DFT results

| Compound | Space group | System | measured | Method | Remark | Result |
|---|---|---|---|---|---|---|
| yttrium aluminum nitride Y3AlN | Cmcm, orthorhombic | (110) surface plane, film 6.8 angstroms in thickness | - | HSE | doubtful: it includes the strain energy of another functional's geometry | surface energy σ 1.09 J m-2 |
| Hf2MnCo3 intermetallic | P63/mmc, hexagonal | Sc_Hf, 1-in-12 replacement | - | GGA-PBEsol | not the ground state; doubtful | net spin magnetisation per cell 2.958 Bohr magnetons |
| Ta2Cr intermetallic | I4/mmm, tetragonal | (001) surface plane, film 19.3 angstroms in thickness | - | GGA-PBEsol | - | mean density of states in a window of roughly ±0.2 eV centred on E_F 0.962 states/eV per atom |
| TiPdZnAl | F-43m | - | - | r²SCAN | - | formation enthalpy -0.54 eV atom⁻¹ |
| RuSn5Pb3 intermetallic | P-62m, hexagonal | - | - | r2SCAN+SOC | - | formation enthalpy 0.08 eV atom⁻¹ |
| uranium dodecaboride | Fm-3m, cubic | - | formation enthalpy -433.2 kJ/mol (298 K) | MS-PBEl | doubtful: it includes the strain energy of another functional's geometry | formation enthalpy -0.25 eV atom⁻¹ |
| Ag3BrI2 | Imm2 | - | - | r²SCAN | - | formation enthalpy -0.46 eV atom⁻¹ |
| Ge4SeTe3 | Cm, monoclinic | - | - | TPSS | - | computed largest gap near E_F 0.426 eV; computed HOMO-LUMO energy gap ΔE_HL 0.426 eV |
| niobium aluminum antimonide Nb2AlSb3 | P-4m2, tetragonal | Bi_Sb (8-fold site), 1-in-24 replacement | - | r2SCAN+SOC | - | mean density of states in a window of roughly ±0.4 eV centred on E_F 0.254 states/eV per atom |
| Sc4PdNi3 intermetallic | R-3m, rhombohedral | (10-10) surface plane, film 6.5 angstroms in thickness | - | HSE | - | computed band gap E_g 0.00 eV |
| CuClI | C2/m, monoclinic | two-dimensional structure, layer count 1 | - | LDA | - | electron work function 5.93 eV |
| CsCl-type RhGa | - | (110) surface plane, film 10.6 angstroms in thickness | - | r²SCAN | - | surface energy σ 1.32 J m-2 |
| BaSrTi2O6 | Imm2 | - | - | GGA-PBEsol | - | energy of mixing ΔE_mix (reference states: BaTiO3 and SrTiO3, both in space group Amm2) 6.406 meV/atom |
| Zr4Sn2CN | P-3m1, trigonal | (11-20) surface plane, film 6.6 angstroms in thickness | - | GGA-PBEsol | - | surface energy σ 1.95 J m-2 |
| Pt3TeS5 | Cm | - | - | rVV10 | - | mean density of states in a window of roughly ±0.2 eV centred on E_F 0.115 states/eV per atom; Hill shear modulus 32.10 GPa; E_Hill 79.24 GPa; polycrystalline Poisson's ratio ν (Hill average) 0.234 |
| strontium nickel aluminum germanide Sr3NiAl3Ge2 | P31m, trigonal | neutral V_Al, 27-site supercell, all Δμ = 0 relative to the elemental phases | - | HSE | doubtful: it includes the strain energy of another functional's geometry | E_form 1.12 eV |
| Mg2Zn3S4Se | Cm, monoclinic | neutral V_Mg (next to 3 S and 1 Se), 30-site supercell, all Δμ = 0 relative to the elemental phases | - | r²SCAN | - | E_form 5.98 eV |
| lithium manganese arsenide LiMnAs | P4/nmm, tetragonal | neutral Mn_Li, 24 atoms/cell | - | GGA-PBEsol | - | mean density of states in a window of roughly ±0.4 eV centred on E_F 0.401 states/eV per atom; spin polarisation in the vicinity of the Fermi level -19.55 %; net spin magnetisation per cell 4.067 Bohr magnetons; largest atomic spin magnetic moment 3.571 Bohr magnetons |
| iridium aluminum germanide Ir2Al8Ge | C2/m, monoclinic | Sn_Al (15-fold site), 4.17% Sn substitution | - | GGA-PBEsol | - | mean density of states in a window of roughly ±0.4 eV centred on E_F 0.232 states/eV per atom |
| Au8AgZn6 intermetallic | R-3, rhombohedral | (10-11) surface plane, film 11.9 angstroms in thickness | - | r2SCAN+SOC | doubtful: it includes the strain energy of another functional's geometry | surface energy σ 0.68 J m-2 |
| Cs4MgAsP | R3m, rhombohedral | - | - | PET-OMAD-S+D3(BJ) (machine-learned potential) | - | speed of sound (shear waves, polycrystal) 1.277 km s⁻¹; Debye temperature from elastic constants 122.1 K |
| Sr2CuSi | R3m | - | - | GGA-PBEsol | without LO-TO splitting | highest optical phonon frequency at Γ 283 cm-1 |
| titanium bismuth phosphide Ti6Bi2P | P-62m, hexagonal | (10-10) surface plane, film 6.3 angstroms in thickness | - | HSE | doubtful: it includes the strain energy of another functional's geometry | surface energy σ 1.26 J m-2 |
| lanthanum platinum arsenide LaPtAs | P-6m2, hexagonal | (11-20) surface plane, film 6.5 angstroms in thickness | - | r²SCAN | - | surface energy σ 1.21 J m-2 |
| BiSbSSe2 | Pm, monoclinic | - | - | r2SCAN+D3(BJ) | - | hole effective mass m_h* harmonically averaged over directions 0.595 mₑ; Hill shear modulus 20.84 GPa; E_Hill 51.99 GPa; energy of mixing ΔE_mix (reference states: Sb2SSe2 and Bi2SSe2, both in space group R3m) 0.400 meV/atom; polycrystalline Poisson's ratio ν (Hill average) 0.247 |
| hafnium zirconium platinum telluride HfZrPtTe6 | P3m1, trigonal | neutral V_Te (site 5 of 6), 36 atoms/cell | - | r2SCAN+D3(BJ) | - | mean density of states in a window of roughly ±0.4 eV centred on E_F 0.299 states/eV per atom |
| Sb4SeTe5 | P2/m, monoclinic | two-dimensional structure, 2-layer-thick film | - | HSE06+D3(BJ) | - | computed minimum vertical band gap 0.721 eV |
| TiPdGe | P-6m2 | (11-20) surface, 8.5 Å film | - | r2SCAN+rVV10 | - | electron work function 4.47 eV |
| Pd3Au12In intermetallic | P4/mmm, tetragonal | Ni_Pd (site 1 of 2), 1-in-6 replacement | - | r²SCAN | - | mean density of states in a window of roughly ±0.4 eV centred on E_F 0.377 states/eV per atom |
| CaAuAl intermetallic | P-62m, hexagonal | - | - | SOGGA | - | mean atomic volume 20.7 Å^3/atom |
| thallium cobalt chloride Tl3CoCl5 | I4/mcm, tetragonal | Rb_Tl (8-fold site), 1-in-12 replacement | - | r2SCAN+rVV10 | - | net spin magnetisation per cell 12 Bohr magnetons; largest atomic spin magnetic moment 2.524 Bohr magnetons |
| scandium hafnium nitride Sc2Hf2N3 | C2/m, monoclinic | - | - | LDA | - | mean density of states in a window of roughly ±0.2 eV centred on E_F 0.308 states/eV per atom |